## Ni₂ScCaP₂ (space group P-3m1)
r²SCAN results
interband ε2 (0.5 eV): 37
interband ε2 (0.75 eV): 37
interband ε2 (1 eV): 25
interband ε2 (1.25 eV): 13
interband ε2 (1.5 eV): 12
interband ε2 (2 eV): 9.2

## Ni₆CaSb₄ (space group P-6m2)
r²SCAN results
interband ε2 (3 eV): 12
interband ε2 (5 eV): 8.1

## AlRu₂Ge (space group P4/mmm)
r²SCAN results
interband ε2 (0.5 eV): 21
interband ε2 (0.75 eV): 6.0
interband ε2 (1 eV): 3.1
interband ε2 (1.25 eV): 2.0
interband ε2 (1.5 eV): 2.2
interband ε2 (2 eV): 6.9

## Ga₄ZnLa (space group Cmcm)
r²SCAN results
interband ε2 (0.5 eV): 121
interband ε2 (0.75 eV): 80
interband ε2 (1 eV): 60
interband ε2 (1.25 eV): 48
interband ε2 (1.5 eV): 35
interband ε2 (2 eV): 24

## In5Te (space group Cmmm)
r²SCAN results
interband ε2 (0.5 eV): 110
interband ε2 (0.75 eV): 100
interband ε2 (1 eV): 95
interband ε2 (1.25 eV): 63
interband ε2 (1.5 eV): 50
interband ε2 (2 eV): 29

## Zr6InGa (space group Pm-3)
r²SCAN results
interband ε2 (0.5 eV): 112
interband ε2 (0.75 eV): 75
interband ε2 (1 eV): 47
interband ε2 (1.25 eV): 44
interband ε2 (1.5 eV): 29
interband ε2 (2 eV): 22

## Sn₄Ni₂Sc₃ (space group C2/m)
r²SCAN results
interband ε2 (3 eV): 16
interband ε2 (5 eV): 9.8

## In₄Ag₃Ba (space group P4/mmm)
r²SCAN results
interband ε2 (3 eV): 8.9
interband ε2 (5 eV): 3.2

## PtRh₃La₂Ge₄ (space group P-4m2)
r²SCAN results
interband ε2 (3 eV): 11
interband ε2 (5 eV): 8.5

## W₂Ta₃Ti₂ (space group C2/m)
r²SCAN results
interband ε2 (0.5 eV): 103
interband ε2 (0.75 eV): 58
interband ε2 (1 eV): 41
interband ε2 (1.25 eV): 31
interband ε2 (1.5 eV): 23
interband ε2 (2 eV): 18

## Zn₁₅Ag₂Ba₂ (space group R-3m)
r²SCAN results
interband ε2 (0.5 eV): 116
interband ε2 (0.75 eV): 78
interband ε2 (1 eV): 54
interband ε2 (1.25 eV): 43
interband ε2 (1.5 eV): 33
interband ε2 (2 eV): 25

## Zn₂Pt₂MgLa (space group P-3m1)
r²SCAN results
interband ε2 (0.5 eV): 44
interband ε2 (0.75 eV): 44
interband ε2 (1 eV): 38
interband ε2 (1.25 eV): 29
interband ε2 (1.5 eV): 22
interband ε2 (2 eV): 19

## AgCu₂Mg₆ (space group Immm)
r²SCAN results
interband ε2 (3 eV): 4.5
interband ε2 (5 eV): 1.8

## Sr2CuRhO6 (space group I4/m)
r²SCAN results
interband ε2 (0.5 eV): 17
interband ε2 (0.75 eV): 13
interband ε2 (1 eV): 14
interband ε2 (1.25 eV): 10
interband ε2 (1.5 eV): 11
interband ε2 (2 eV): 9.2

## Ti2PdIn (space group P4/mmm)
r²SCAN results
interband ε2 (0.5 eV): 45
interband ε2 (0.75 eV): 32
interband ε2 (1 eV): 37
interband ε2 (1.25 eV): 29
interband ε2 (1.5 eV): 22
interband ε2 (2 eV): 20

## Al₂Pd₂Ca (space group I4/mmm)
r²SCAN results
interband ε2 (0.5 eV): 52
interband ε2 (0.75 eV): 38
interband ε2 (1 eV): 39
interband ε2 (1.25 eV): 20
interband ε2 (1.5 eV): 13
interband ε2 (2 eV): 7.5